DFT results

Q: What does DFT-r2SCAN give for Sr2GaSbS5 in Cmc21?
A: The shortest Ga–S distance is 2.24 Å, the shortest Sb–S distance is 2.46 Å and the shortest Sr–S distance is 3.01 Å.